DFT results

[PBEsol] Cs2CdGeCl6 (space group Fm-3m): electron band mass = 0.30 m₀
[MGGAC] rhombohedral ordered In0.5Ga0.5S0.5Se0.5 (space group #160) (remark: doubtful): electron band mass = 0.25 m₀